With DFT-r2SCAN, we obtain for C solute at the Σ5(310)[001] STGB in bcc Ta (area per solute atom of 1.04 nm²) (remark: not checked against measurements; the host has moments that may be an artifact; the cut leaves faces that lie above the crystal's plain ones) an E_seg^FS (interstitial site in bulk Ta → most stable site on either fracture surface, negative = bound) of -0.65 eV.